Calculated properties

Task: estimate the HSE result for an O atom (bonded to 1 H at 0.99 Å, 1 Zn at 2.00 Å and 2 In at 2.17 to 2.18 Å; bonded to the added H; 7.3 Å into the amorphous In3GaZn2O8 from the interface) at interstitial H (charge +1; 6.8 Å into the amorphous In3GaZn2O8 from the interface) in a stack of amorphous In3GaZn2O8 with an amorphous Al2O3 overlayer (remark: one small model of the interface).
Answer: ground-state O partial charge from intrinsic atomic orbitals -0.85 e

Task: estimate the HSE result for As on Ga's site near the interface of pseudomorphic In0.5Ga0.5As on InP(001) (2.3 Å into the In0.5Ga0.5As from interface 1, at a site bonded to 4 As) (remark: one site in one model; this method missed its lab check).
Answer: ε_vert(+2→+1) − E_VBM(In0.5Ga0.5As) 0.35 eV, E_relax after vertical transition (+2 → +1) 0.18 eV, ε_vert(+1→+2) − E_VBM(In0.5Ga0.5As) 0.00 eV, E_relax after vertical transition (+1 → +2) 0.17 eV and ΔQ (+2/+1) 2.2 amu^½ Å

Task: estimate the PBEsol ΔSCF on r²SCAN+rVV10 geometries result for a Cl atom (in ClHInO; bonded to In; accepting an H bond from O) of the adsorbed product of the step O-InCl2* + H2O → O-InCl(OH)* + HCl (earlier: InCl3 monomer binds at O-H and loses Cl as HCl) on amorphous InGaZnO4 with 6.9 OH per nm² (coverage 0.86 per nm²) (remark: not checked against measurements; one small patch, and a learned potential made the glass; the surface is metastable, as it has a lower form; the product may have lower forms).
Answer: Cl 2p3/2 binding energy shift relative to Cl bonded to In in gas-phase InCl3 -2.43 eV

Task: estimate the r²SCAN+rVV10 result for an m-ZrO2 (-111) slab in vacuum (P21/c, 6 cation layers) (bare, doped with 1 Al for Zr and 1 F for O per 44 Å² cell, dopants in the outermost cation layer) (remark: not checked against measurements).
Answer: mean doping-induced bond-vector change in cation layer 1 from the dopant-side face 0.37 Å, mean doping-induced bond-vector change in cation layer 2 from the dopant-side face 0.18 Å, mean doping-induced bond-vector change in cation layer 3 from the dopant-side face 0.07 Å, mean doping-induced bond-vector change in cation layer 4 from the dopant-side face 0.04 Å, mean doping-induced bond-vector change in cation layer 5 from the dopant-side face 0.02 Å and mean doping-induced bond-vector change in cation layer 6 from the dopant-side face 0.01 Å

Task: estimate the HSE06 on r²SCAN geometries result for an O atom (bonded to 3 In and 1 Ga; 3.62 Å from the defect) at interstitial H (charge -1; as H on metal; nearest metals In at 1.7 Å, In at 2.1 Å, In at 2.9 Å, Ga at 3.0 Å and In at 3.6 Å) in amorphous indium gallium oxide with an atomic In:Ga ratio of 3:1 (remark: such values missed their lab check; a learned potential made the glass; usually not the lowest form at this charge; includes a lasting rearrangement of the glass).
Answer: oxygen-17 quadrupolar coupling C_Q 2.87 MHz

Task: estimate the r²SCAN ΔSCF on r²SCAN+rVV10 geometries result for an N atom (bonded to H, C and Si; accepting an H bond from O) of intact adsorbed SiH2(NHtBu)2 on hydroxylated (-111) face of monoclinic-phase ZrO2 bearing 4.5 bridging OH groups per square nanometer (coverage 0.75 per nm²) (remark: its lab check passed, but had no case like this; a bond of the surface opens).
Answer: N 1s BE (vs. E_vac of the adsorbate-free surface, one-point calibration to experiment) 402.81 eV

Task: estimate the r²SCAN result for the rearranged defect that started as H on the Al site in AlCu (C2/m) (begun on the 4i Al site whose nearest neighbor is Cu at 2.50 Å, cell with β = 125°) (remark: not checked against measurements; a host atom left its site as it relaxed).
Answer: formation energy relative to the most stable H site in the extreme Cu-rich limit, where a native defect has zero formation energy 0.73 eV, formation energy relative to the most stable H site in the extreme Al-rich limit, where a native defect has zero formation energy 1.39 eV and E_f − E_f,min for H sites at mid-range chemical potentials 0.96 eV

Task: estimate the r²SCAN on r²SCAN+rVV10 geometries result for the reaction Si-O + NH3 → Si-NH2 + H-O of one molecule with one Si-O bond in a-CaMgSi2O6 (at one 1.68 Å bond picked as typical, with the attacked Si bonded to 4 O, and the leaving O to 2 Si and 1 Mg at angles of 96° and 126° to the bond) (remark: the same calculation in r2SCAN+rVV10 missed its lab check on reaction energies; a learned potential made the glass; other bonds change too; the search is unsure in glasses with a metal; includes a lasting rearrangement of the glass).
Answer: energy of reaction from the separated gas molecule and glass, negative when energetically favored 1.46 eV

Q: What does CCSD(T)//ωB97X-D3(BJ) give for gas-phase ligand exchange between WF6 and Ga(CH3)3 to form W(CH3)F5 and Ga(CH3)2F (remark: not checked against measurements)?
A: The ΔrH(298 K) is 40.7 kJ/mol.

Q: What does rev-vdW-DF2 give for the reaction HCHO* → HCO* + H* on Ru(0001) precovered with 5.9 C2H5 per nm² (1.02 nm² cell)?
A: The C–H distance in the transition state, breaking bond is 1.58 Å, the TS imaginary mode frequency with a frozen slab (absolute value) is 612 cm-1, the net charge on the adsorbate at the saddle point (Bader partitioning) is -0.68 e and the ΔZPE‡ (forward) is -0.15 eV.

Q: What does HSE give for interstitial H near the interfaces of the ZrO2/SiO2 stack on Si(001) (2.4 Å into the amorphous ZrO2 from interface 2, the first interface of SiO2 with ZrO2, bonded to 1 O at charge +1, bonded to 2 Zr at charge -1) (remark: one site in one model)?
A: The total spin moment in charge state +1 is 0.00 μB, the shortest bond length of the H atom, to O, charge state +1 is 0.963 Å and the intrinsic atomic orbital (IAO) partial charge of H in charge state +1 is 0.40 e.

Task: estimate the r²SCAN+rVV10 with HSE06 band edges result for substitutional lead on the indium site in AlIn3As4 (P-43m) (an ordered alloy, with the pure elements as reservoirs) (remark: not checked against measurements).
Answer: E_form (EF at midgap) 1.04 eV and most stable charge state with the Fermi level at midgap 1 e

Q: What does r²SCAN+rVV10 give for a C atom (bonded to 3 H and N; one of 4 alike) of intact adsorbed W(NtBu)2(NMe2)2 on hydroxylated monoclinic HfO2(-111) surface (2.3 terminal OH/nm², 2.3 bridging OH/nm²) (coverage 0.57 per nm²) (remark: at best metastable, as a reacted form is lower)?
A: The minimum bond distance r_min(C–H) is 1.08 Å, the longest C–H bond length is 1.10 Å, the bonded C–N distance is 1.47 Å and the z coordinate relative to the highest non-hydrogen atom of the slab without adsorbate is 1.3 Å.

Q: What does LC-ωPBE-D3(BJ)/SMD//B3LYP-D4 give for HF2⁻-induced rupture of the Si–C bond of SiF3-C(SiH3)3 (a molecular model of SiC or SiCO) in aqueous media (3 further explicit waters, etchant at 1 mol/L, associative path) (remark: this method missed its lab check; in ωB97M-V/SMD it lies below a neighboring minimum, so is no barrier from that side)?
A: The free energy of TS4 (2 hydrogen transfers) relative to the isolated reactants at 25 °C is 90.8 kJ/mol.

Q: What does HSE06 on r²SCAN geometries give for an H atom (neighbours Zn at 1.77 Å (which has 4 O), In at 1.85 Å (5 O); nearest O at 2.52 and 2.54 Å) at interstitial H (charge -1; as H on metal; nearest metals Zn at 1.8 Å, In at 1.8 Å, In at 2.7 Å, Zn at 3.3 Å and Zn at 3.3 Å) in amorphous In-Ga-Zn-O (In:Ga:Zn = 3:2:1) (remark: such values missed their lab check, which had only other elements; a learned potential made the glass; usually not the lowest form at this charge)?
A: The NQCC C_Q for ²H is 0.059 MHz and the electric-field-gradient (EFG) asymmetry η is 0.35.

Task: estimate the PBEsol on HSE06 geometries result for Be on In's site in bixbyite In2O3 (Ia-3) (charge 0, spin 1/2, on the In site with 6 O at a mean 2.19 Å, about C1 symmetry, nucleus: In with 6 O at 2.14 to 2.28 Å, 2.25 Å from the atom with the most spin) (remark: a lower, rearranged state exists).
Answer: ¹¹⁵In nuclear quadrupole coupling constant 167 MHz and ∫(ρ↑ − ρ↓) dV over the atom's Voronoi cell -0.004 electrons

Task: estimate the r²SCAN result for GaSb (F-43m) with Zn on 1.56% of the Ga sites (2.7×10²⁰ cm⁻³) (periodic array of neutral dopants, at the undoped r2SCAN+rVV10 lattice) (remark: not checked against measurements).
Answer: SOC-induced change in E_VBM − EF (undoped host, rigid-band approximation, same hole concentration) 0.139 eV

Task: estimate the harmonic transition-state theory on optB88-vdW//rev-vdW-DF2 result for the dissociation of adsorbed Hf(NH2)Br3 into adsorbed Hf(NH2)Br2 and Br on the Hf/N-terminated HfN(100) surface (remark: the same calculation in rev-vdW-DF2 missed its lab check on barriers).
Answer: log10 of the forward rate constant in s⁻¹ at 200 °C 3.4, log10 of the forward rate constant in s⁻¹ at 300 °C 5.1, log10 of the forward rate constant in s⁻¹ at 400 °C 6.3 and lg(k_rev/s⁻¹) at 300 °C, site-normalised, unit coverages 10.0

Task: estimate the HSE06 on r²SCAN geometries result for an O atom (bonded to 2 In and 1 Ga at 1.87 to 2.08 Å) in amorphous indium gallium oxide with an atomic In:Ga ratio of 2:1 (defect-free, quenched sample 4) (remark: such values missed their lab check; a learned potential made the glass).
Answer: oxygen-17 quadrupolar coupling C_Q 5.35 MHz

Q: What does r²SCAN give for PtAl2 (platinum dialuminide) (Fm-3m) (fluorite-type structure, in shear on (111) along [-1-12], other stresses relaxed) (remark: past the first instability in r2SCAN)?
A: The volume strain εV under 10.5% applied shear strain is -0.2 %, the volume strain εV under 11.8% applied shear strain is -0.3 %, the volume strain εV under 12.9% applied shear strain is -0.4 %, the volume strain εV under 14% applied shear strain is -0.5 % and the volume strain εV under 17.5% applied shear strain is -1.1 %.

Task: estimate the r²SCAN+rVV10 result for the band of the antisymmetric deformation of CH3 bonded to N (4 modes per cell) at the reacting site after the step SiMe3(NMe2) → SiMe3* + NMe2* on bare Ge(100), with buckled dimers (p(2×2)) (1.3 nm² cell) (remark: the product may have lower forms).
Answer: ω_harm (lowest mode of the band) 1451 cm-1 and highest harmonic normal-mode frequency within the band 1494 cm-1

Q: What does RPBE on r²SCAN geometries give for dissolved Rh in Os (P63/mmc) (remark: the same calculation in r2SCAN missed its lab check on differences between solutes)?
A: The Q_vac (equilibrium, from the most stable site) is 5.88 eV.

Q: What does r²SCAN give for diffusion of the Mo self-interstitial along the coincidence interface of tetragonal MoSi2(110) with bcc Ta(110) (matched at 3:7 surface cells, rotated by 24.7°, Ta strained by 1.4% and -3.1%) (remark: this method missed its lab check; an idealized interface; metastable, as the host can rebuild around the defect; the defect's lowest form includes an antisite, and might come apart; may depend on the cell's width)?
A: The migration barrier in the easiest direction minus the bulk's, plus the segregation energy is -3.28 eV.

Q: What does optB88-vdW//rev-vdW-DF2 give for the reaction Si2H6* → SiH3SiH2* + H* on Si-terminated C54-TiSi2(111) precovered with 1.7 C6H6 per nm² (1.82 nm² cell) (remark: the same calculation in rev-vdW-DF2 missed its lab check on clean surfaces' barriers; the clean surface's value is doubtful; the clean surface's cell may differ in width)?
A: The ETS(covered) − ETS(clean), both relative to the gas phase is -0.12 eV.

Q: What does HSE06 ΔSCF on r²SCAN geometries give for interstitial Pt in zinc-blende GaAs (F-43m) (charge 0, atom: Ga with 4 As at 2.41 to 2.64 Å and 1 Pt at 2.46 Å, 2.5 Å from the defect) (remark: such values missed their lab check, which had only other elements; one k-point can split like atoms by about 0.3 eV)?
A: The EB(Ga 2p) − EB(Ga 2p, perfect crystal) is -0.12 eV.

Task: estimate the optB88-vdW//rev-vdW-DF2 result for CHC(C)NH adsorbed on Co/Si-terminated CoSi2(110) (remark: the same calculation in rev-vdW-DF2 missed its lab check).
Answer: E_form (ref. CH4(g), NH3(g), H2(g)) 3.60 eV

Q: What does DD-r²SCAN give for a defect pair of a nitrogen vacancy and substitutional iron on the gallium site in GaN (gallium nitride) (in its lowest form at each charge) (remark: its two charges lie on unlike sites or axes; not checked against measurements)?
A: The transition level ε(1+/0) measured from the VBM is 1.80 eV, the dε(+1/0)/dP, referenced to the VBM is -9 meV/GPa and the pressure coefficient of the energy separation from the (+1/0) level up to the CBM is 47 meV/GPa.

Task: estimate the r²SCAN result for an In atom (bonded to 5 O; 3.43 Å from the defect) at interstitial H (charge +1; as a hydroxyl; nearest metals Ga at 2.3 Å, Ga at 2.7 Å, In at 2.7 Å, Ga at 2.8 Å and Ga at 2.9 Å) in amorphous In-Ga oxide (In:Ga = 1:2) (remark: not checked against measurements; a learned potential made the glass; includes a lasting rearrangement of the glass; without the cell's charged background, about 0.2 eV higher per unit of positive charge; with the core hole its sign may differ).
Answer: initial-state indium 1s core-electron binding energy minus its mean value in the film without defects 0.00 eV and In 1s BE shift (initial state only, same atom, defective minus pristine) 0.01 eV

Task: estimate the rev-vdW-DF2 result for solid Lu(C8H17N2)3 (C8H17N2 has SMILES CC[N-]C(C)=NC(C)(C)C) (molecular crystal, space group P21/c, 4 formula units per primitive cell, hypothetical packing copied from the Gd analogue).
Answer: density 1.441 g/cc and unique-axis length 19.236 Å

Task: estimate the HSE result for substitutional vanadium on the gallium site in monoclinic gallium(III) oxide (charge 0, spin 1, on the Ga site with 6 O at a mean 2.00 Å, about Cs symmetry, nucleus: Ga with 4 O at 1.83 to 1.86 Å, 3.33 Å from the atom with the most spin, mean of 2 alike).
Answer: nuclear quadrupole coupling constant (NQCC) of gallium-69 14.9 MHz, EFG asymmetry (Vxx − Vyy)/Vzz 0.84, ∫(ρ↑ − ρ↓) dV over the atom's Voronoi cell 0.003 electrons, site-projected net spin of s character (PAW sphere) 0.002 electrons and local p-channel spin population (PAW-sphere projection) 0.002 electrons

Q: What does r²SCAN+rVV10 on rescaled rev-vdW-DF2 geometries give for the Sc-terminated ScSi(010) surface with one Sc atom at 2.6 Å depth replaced by Ag (axes c < a < b) (remark: the same calculation in rev-vdW-DF2 missed its lab check on pure metals)?
A: The substitution energy of Ag for Sc relative to bulk Ag and bulk Sc is 2.75 eV and the ΔE_seg (this site minus the equivalent site at 4.8 Å depth) is -0.01 eV.

Q: What does r²SCAN ΔSCF on HSE06 geometries give for a Ga atom (bonded to 3 N at 1.95 to 2.02 Å; 1.8 Å from the defect's centre; 4.0 Å into the Al0.25Ga0.75N from the interface at the N face (000-1) of Al0.25Ga0.75N) at an N vacancy (charge -1; 3.3 Å into the Al0.25Ga0.75N from the interface at the N face (000-1) of Al0.25Ga0.75N) in a stack of slab of Al0.25Ga0.75N with Si3N4-covered polar faces (remark: atoms' shifts narrowly missed their lab check; one small model of the interface)?
A: The Ga 2p binding energy shift referenced to the average in the interior of defect-free Al0.25Ga0.75N is -0.40 eV.